DFT results

Calculations on Pb-for-Se substitution in a freestanding 2H-phase WSe2 monolayer with r2SCAN+rVV10 yield a q at E_F = E_VBM + E_g/2 of 0.00 e.
With dielectric-dependent range-separated hybrid r2SCAN, we obtain for CO on S's site in free-standing monolayer 2H-MoS2 a q at E_F = E_VBM + E_g/2 of 0.00 e, an upper end of the range of stable charges of 1 e and a lowest stable charge state of -1 e.
With rev-vdW-DF2, we obtain for an adatom of O on free-standing monolayer WS2 (2H) under 2% biaxial compression a q at E_F = E_VBM + E_g/2 of 0.00 e.
With r2SCAN+rVV10, we obtain for Mn_Mo+V_Se defect complex in free-standing 2H-MoSe2 single layer a q at E_F = E_VBM + E_g/2 of 0.00 e.